First-principles data

r²SCAN+rVV10 run on Ti-doped Rh(111)/bilayer graphene coincidence interface, one solute atom per 0.81 nm², matched at 13:16 surface cells, rotated by 13.9°, graphene strained by -1.6% and -1.6% (remark: not checked against measurements; an idealized interface, with no sites tried inside the graphene) finished: segregation energy from a substitutional site in bulk Rh (negative if bound) (most stable site) = -0.48 eV
PBEsol run on molybdenum at the coincidence-lattice interface between Rh(111) and the N-terminated (000-1) face of wurtzite-structure AlN, solute coverage 1 atom per 0.75 nm², 4:3 coincidence cell, 30° rotation, AlN strained -0.1% and -0.1% (remark: not checked against measurements; an idealized interface, with no sites tried inside the AlN) finished: segregation energy from a substitutional site in bulk Rh (negative if bound) (most stable site) = -0.25 eV
RPBE run on zinc at the Σ7 (321)[-111] symmetric tilt grain boundary in fcc rhodium, areal solute density 1/0.81 nm⁻² (remark: the same calculation in r2SCAN missed its lab check) finished: segregation energy from a substitutional site in bulk Rh (negative if bound) (most stable site) = -0.14 eV